Simulation summary

Task: estimate the a learned potential, which relaxed it where DFT didn't result for PbCu2O4 (I41/a).
Answer: relaxed volume (MLIP only) 10.64 A^3/atom, formation energy after relaxation with a machine-learned potential only -0.826 eV/atom and MLIP E_hull (MLIP-relaxed structure) 11 meV per atom

Task: estimate the a learned potential, which relaxed it where DFT didn't result for O₂V (Pmmn).
Answer: relaxed volume (MLIP only) 10.80 A^3/atom, formation energy after relaxation with a machine-learned potential only -2.395 eV/atom and MLIP E_hull (MLIP-relaxed structure) 91 meV per atom

Task: estimate the a learned potential, which relaxed it where DFT didn't result for AsS₂ (P4).
Answer: relaxed volume (MLIP only) 34.22 A^3/atom, formation energy after relaxation with a machine-learned potential only 0.049 eV/atom and MLIP E_hull (MLIP-relaxed structure) 202 meV per atom

Q: What does the learned potential PET-MAD, at its own relaxed structure and not DFT's give for Cd₃PtZn (P2₁3)?
A: The relaxed volume (MLIP only) is 17.88 A^3/atom, the formation energy after relaxation with a machine-learned potential only is -0.266 eV/atom and the MLIP E_hull (MLIP-relaxed structure) is 25 meV per atom.

Task: estimate the a learned potential, which relaxed it where DFT didn't result for CoO₅Sr₃ (P6₃mc).
Answer: relaxed volume (MLIP only) 16.49 A^3/atom, formation energy after relaxation with a machine-learned potential only -2.421 eV/atom and MLIP E_hull (MLIP-relaxed structure) 86 meV per atom

Q: What does the learned potential PET-MAD, at its own relaxed structure and not DFT's give for ordered Ba₀.₅Sr₀.₅Ag (P4/nmm)?
A: The relaxed volume (MLIP only) is 36.38 A^3/atom, the formation energy after relaxation with a machine-learned potential only is -0.006 eV/atom and the MLIP E_hull (MLIP-relaxed structure) is 292 meV per atom.

Task: estimate the a learned potential, which relaxed it where DFT didn't result for K₂MoS₃ (P321).
Answer: relaxed volume (MLIP only) 26.29 A^3/atom, formation energy after relaxation with a machine-learned potential only -1.047 eV/atom and MLIP E_hull (MLIP-relaxed structure) 49 meV per atom

Q: What does a learned potential, which relaxed it where DFT didn't give for ordered Hf₄.₅Zr₁.₅Re (P6₃/mmc)?
A: The relaxed volume (MLIP only) is 21.47 A^3/atom, the formation energy after relaxation with a machine-learned potential only is 0.021 eV/atom and the MLIP E_hull (MLIP-relaxed structure) is 136 meV per atom.